First-principles data

Q: What does rVV10 give for HfSSe (space group P3m1)?
A: The volume per atom is 24.1 A^3/atom.

Q: What does PET-OMAD-S (machine-learned potential) give for Ca3Si5 (space group P-62m)?
A: The stiffness matrix element C44 is 43.24 GPa, the VRH Poisson's ratio is 0.167, the longitudinal sound speed in the polycrystalline material is 6.555 km s⁻¹, the aggregate shear-wave velocity VS is 4.143 km s⁻¹ and the elastic Debye temperature θD is 489.7 K.

Task: estimate the LDA result for the cesium lithium antimonide CsLi2Sb (space group R-3m, rhombohedral).
Answer: softest optical mode frequency at q = 0 (negative if unstable) 39.41 1/cm

Q: What does MS0 give for TiNbMoZn (space group P4mm)?
A: The volume per atom is 15.9 A^3/atom.

Task: estimate the HSE06 result for Hf2NSe (space group R3m, rhombohedral).
Answer: volume per atom 15.3 A^3/atom

Q: What does HSE06+D3 give for ZrTiS4Br4 (space group C2)?
A: The volume per atom is 26.0 A^3/atom.

Q: What does HSE06 give for KY2BiO6 (space group R3) (at 8 GPa)?
A: The theoretical Eg^dir is 3.478 eV.

Q: What does r2SCAN give for Ba4Hf3PbO12 (space group P4/mmm)?
A: The volume per atom is 14.8 A^3/atom.

Task: estimate the r2SCAN result for BaHOBr (space group P3m1, trigonal).
Answer: total (electronic + ionic) dielectric constant 9.3

Q: What does HSE06 give for RbZnLuBr6 (space group P312)?
A: The volume per atom is 36.6 A^3/atom.

Task: estimate the PBEsol result for the copper gallium silicide Cu2GaSi (space group P4/mmm, tetragonal) (at the lattice parameters of Ni2GaSi) (remark: doubtful).
Answer: mean Fermi speed 8.625 10⁵ m/s

When unstrained SiO2 (amorphous) is measured, the electronic permittivity is 2.098 (extrapolated from visible refractive index, refractive index dispersion).
Task: estimate the r2SCAN result for SiO2 (space group P6322) (+2.25% shear strain between [11-20] and [1-100]) (remark: doubtful: the cells may differ in a second way, such as a distortion that only some of them made, so their differences needn't come from the stated change).
Answer: ε∞ (isotropic average) 2.090

Task: estimate the r2SCAN result for ZnCdSb4 (space group Pc).
Answer: volume per atom 33.5 A^3/atom

Q: What does GLLB-SC give for KTlSeS (space group Ima2) (+2.25% uniaxial strain along [010])?
A: The theoretical electronic band gap is 2.48 eV.

Task: estimate the PBEsol result for SrSc2S2Se2 (space group Cccm).
Answer: ε∞ (isotropic average) 6.218 and directionally averaged long-wavelength refractive index 2.494

Q: What does PET-OMat-S+D3(BJ) (machine-learned potential) give for Li2MgGeSe4 (space group I-4, tetragonal)?
A: The Voigt–Reuss–Hill shear modulus is 13.98 GPa, the Young's modulus (Voigt–Reuss–Hill average) is 37.21 GPa, the stiffness matrix element C11 is 48.15 GPa, the stiffness matrix element C12 is 27.36 GPa, the stiffness matrix element C13 is 32.75 GPa and the stiffness matrix element C33 is 49.30 GPa.